First-principles data

Calculations on the (11-20) surface of YGaSe$_2$ (R-3m) (10.1 Å film) with BEEF-vdW yield an ionisation energy of 4.26 eV.